First-principles data

When rhombohedral Zr6CBi (space group R-3, rhombohedral) is calculated with r2SCAN meta-GGA, the per-atom electron population of the occupied Zr(4d) states is 3.0, the zirconium 4d band centre (filled states only, Fermi level at zero) is -1.72 eV, the per-atom electron population of the occupied C(2p) states is 3.3, the carbon 2p band centre (filled states only, Fermi level at zero) is -3.57 eV, the per-atom electron population of the occupied Bi(6s) states is 1.6 and the bismuth 6s band centre (filled states only, Fermi level at zero) is -11.79 eV.